Simulation summary

orthorhombic titanium disilicide (No. 63), S_i diffusion, S kicks out Si and takes its lattice site en route
functional: RPBE on rescaled r2SCAN geometries
remark: not checked against measurements; an unconverged hop may be higher
diffusion barrier in the (010) plane without zero-point correction: 0.78 eV
migration energy Em within the (010) plane including r2SCAN ZPE: 0.75 eV